Calculated properties

Task: estimate the RPBE//rev-vdW-DF2 result for the elementary step AlF₂* + * → AlF* + F* on RuAl(100) with Al termination.
Answer: forward activation barrier from the adsorbed reactant 0.52 eV

Q: What does a collision-limit estimate on PBE0-D3(BJ) give for the gas-phase reaction Sc(iBu)3 → Sc(iBu)2 + iBu (remark: not checked against measurements)?
A: The log10 of the upper limit to the high-pressure-limit rate constant (s⁻¹) at 200 °C is -10.9, the log10 of the upper limit to the high-pressure-limit rate constant (s⁻¹) at 300 °C is -5.4 and the log10 of the upper limit to the high-pressure-limit rate constant (s⁻¹) at 400 °C is -1.5.

Task: estimate the r²SCAN+rVV10 result for pristine AlN(101̄0) after adsorption of 1.1 HF/nm² (periodic surface cell, 0.93 nm² in area) (remark: from a provisional projection).
Answer: mean ICOHP for H-N pairs where the added H binds to 1 N -8.55 eV and average H–N ICOBI of added H atoms coordinated to 1 N 0.86

Task: estimate the r²SCAN+rVV10 result for the band of the O-H stretch of hydrogen-bonded OH bonded to Si (one mode per cell) at the reacting site before the step O-H* + O-MoCl4* → (O)2MoCl3* + HCl (earlier: MoCl5 binds at O-H and loses Cl as HCl) on amorphous SiO₂ surface with 4.1 OH groups per nm² (computational cell 1.5 nm² in area) (remark: such values missed their lab check in r2SCAN+rVV10; one small patch, and a learned potential made the glass).
Answer: harmonic frequency ω 3691 cm^-1 and harmonic frequency of the deuterated isotopologue (D replacing H) 2691 cm^-1